Simulation summary

PBEsol gives the (010) facet of Ba₆PdAg₅ [Cmmm] (16.7 Å thick) a density of states within about 0.2 eV of the Fermi level of 0.909 states/eV per atom.
r2SCAN predicts that the (001) facet of LiGaSi₂O₆ clinopyroxene [C2/c] (9.9 Å thick) has a surface energy of 1.53 J/m2.